Computed values

Ba3PdIn (C2/m) by r2SCAN -> plasma energy ħω_p 1.80 eV, square root of the mean-square Fermi velocity 3.06 ×10⁵ m/s, ρ$_{0λ}$ product 50.8 ×10⁻¹⁶ Ω m², minimum plasma frequency 1.21 eV, largest principal plasma frequency 2.52 eV, figure of merit ρλ along the optimal transport axis 29.8 ×10⁻¹⁶ Ω m²
Rb2U3Po6 (C2/m) by r2SCAN+rVV10 -> plasma energy ħω_p 1.58 eV, square root of the mean-square Fermi velocity 3.08 ×10⁵ m/s, ρ$_{0λ}$ product 65.4 ×10⁻¹⁶ Ω m², minimum plasma frequency 0.07 eV, largest principal plasma frequency 2.09 eV, figure of merit ρλ along the optimal transport axis 39.6 ×10⁻¹⁶ Ω m²
Sr3AlSi3 (C2/m) by r2SCAN -> plasma energy ħω_p 1.43 eV, square root of the mean-square Fermi velocity 2.93 ×10⁵ m/s, ρ$_{0λ}$ product 74.3 ×10⁻¹⁶ Ω m², minimum plasma frequency 1.13 eV, largest principal plasma frequency 1.80 eV, figure of merit ρλ along the optimal transport axis 48.4 ×10⁻¹⁶ Ω m²
Bi$_2$MnSc$_6$ (P-62m) by r2SCAN -> plasma energy ħω_p 1.49 eV, square root of the mean-square Fermi velocity 2.14 ×10⁵ m/s, ρ$_{0λ}$ product 50.3 ×10⁻¹⁶ Ω m², minimum plasma frequency 1.30 eV, largest principal plasma frequency 1.80 eV, figure of merit ρλ along the optimal transport axis 34.6 ×10⁻¹⁶ Ω m²
Ni6AsP (Amm2) by r2SCAN -> plasma energy ħω_p 3.98 eV, square root of the mean-square Fermi velocity 3.08 ×10⁵ m/s, ρ$_{0λ}$ product 10.4 ×10⁻¹⁶ Ω m², minimum plasma frequency 3.34 eV, largest principal plasma frequency 4.73 eV, figure of merit ρλ along the optimal transport axis 8.21 ×10⁻¹⁶ Ω m²
PtRhBa$_2$ (Amm2) by r2SCAN -> plasma energy ħω_p 3.14 eV, square root of the mean-square Fermi velocity 4.86 ×10⁵ m/s, ρ$_{0λ}$ product 24.7 ×10⁻¹⁶ Ω m², minimum plasma frequency 1.93 eV, largest principal plasma frequency 4.56 eV, figure of merit ρλ along the optimal transport axis 11.4 ×10⁻¹⁶ Ω m²
SnGa$_2$Au$_4$ (Cmmm) by r2SCAN -> plasma energy ħω_p 6.65 eV, square root of the mean-square Fermi velocity 9.95 ×10⁵ m/s, ρ$_{0λ}$ product 11.6 ×10⁻¹⁶ Ω m², minimum plasma frequency 6.47 eV, largest principal plasma frequency 6.82 eV, figure of merit ρλ along the optimal transport axis 10.8 ×10⁻¹⁶ Ω m²
In$_2$AuMg$_4$ (I4/mmm) by r2SCAN -> plasma energy ħω_p 6.76 eV, square root of the mean-square Fermi velocity 11.4 ×10⁵ m/s, ρ$_{0λ}$ product 13.0 ×10⁻¹⁶ Ω m², minimum plasma frequency 5.36 eV, largest principal plasma frequency 7.35 eV, figure of merit ρλ along the optimal transport axis 11.1 ×10⁻¹⁶ Ω m²
Zn$_3$Ta (Pm-3m) by r2SCAN -> plasma energy ħω_p 4.87 eV, square root of the mean-square Fermi velocity 6.81 ×10⁵ m/s, ρ$_{0λ}$ product 15.0 ×10⁻¹⁶ Ω m²
GaInLa (P3m1) by r2SCAN -> plasma energy ħω_p 3.50 eV, square root of the mean-square Fermi velocity 5.09 ×10⁵ m/s, ρ$_{0λ}$ product 21.1 ×10⁻¹⁶ Ω m², minimum plasma frequency 3.39 eV, largest principal plasma frequency 3.55 eV, figure of merit ρλ along the optimal transport axis 20.4 ×10⁻¹⁶ Ω m²
CaSn (I4/mmm) by r2SCAN -> plasma energy ħω_p 4.53 eV, square root of the mean-square Fermi velocity 8.27 ×10⁵ m/s, ρ$_{0λ}$ product 20.8 ×10⁻¹⁶ Ω m², minimum plasma frequency 2.80 eV, largest principal plasma frequency 5.19 eV, figure of merit ρλ along the optimal transport axis 16.0 ×10⁻¹⁶ Ω m²
Pt$_2$Rh$_8$V (P-1) by r2SCAN -> plasma energy ħω_p 4.30 eV, square root of the mean-square Fermi velocity 2.81 ×10⁵ m/s, ρ$_{0λ}$ product 8.25 ×10⁻¹⁶ Ω m², minimum plasma frequency 4.07 eV, largest principal plasma frequency 4.43 eV, figure of merit ρλ along the optimal transport axis 7.81 ×10⁻¹⁶ Ω m²